DFT results

| formula | space group | system | method | remark | result |
|---|---|---|---|---|---|
| tetragonal Al2PtCo | #123 | (110)-oriented surface, 6.4 Å film | GGA-PBE | - | WF 4.85 eV |
| cubic diamond (carbon) | - | (110)-oriented surface, 8.8 Å film, hydrogen-capped | r²SCAN | - | slab thickness between the outermost non-H nuclei 7.502 Å; shortest distance between non-H atoms 1.521 Å |
| tetragonal Na3AsSe4 | #114 | (100)-oriented surface, 18.6 Å film | GGA-PBE | - | average nearest-neighbor distance 2.601 Å; film thickness (nucleus to nucleus) 17.90 Å; min. internuclear distance 2.335 Å |
| rhombohedral ordered Zn0.5Cd0.5Ge0.5Si0.5O3 | #146 | substitutional gallium on the cadmium site, 1 in 4 | PET-OMat-S (machine-learned potential) | - | substitution energy E_sub 0.07 eV |
| trigonal HfSeS | #156 | isolated sheet, 4 layers | GGA-PBE | doubtful | electron affinity 5.02 eV |
| hexagonal SnTi3 | - | (0001)-oriented surface, 4.7 Å film | PW91 | doubtful: it includes the strain energy of another functional's geometry | γ_surf 1.46 J/m² |
| Hf2CSn MAX phase | #194 | substitutional yttrium on the hafnium site, 6.25% Y | GGA-PBEsol | - | a-axis lattice constant 3.320 Å; c 14.41 Å; average of the 3 shortest interatomic distances from the doping site 2.403 Å; relative change in volume per atom 1.581 % |
| GaAl4Sb5 | Imm2 | (100) surface, 4.4 Å film | r²SCAN | - | electron affinity 3.71 eV |
| cubic NaSbSe2 | #227 | - | GGA-PBE | - | V/N 26.3 Å^3/atom |
| orthorhombic FeCo | #65 | (010)-oriented surface, 8.0 Å film | GGA-PBEsol | - | net magnetization 2.21 Bohr magnetons per atom |
| Pb2SSe | R-3m | (11-20) surface, 8.5 Å film | revPBE | - | electron affinity 3.28 eV |
| layered alpha-lithium aluminate | - | neutral interstitial hydrogen, 28-atom cell | SCAN | - | net μ_spin per cell 1 Bohr magnetons; largest atomic spin magnetic moment 0.341 Bohr magnetons |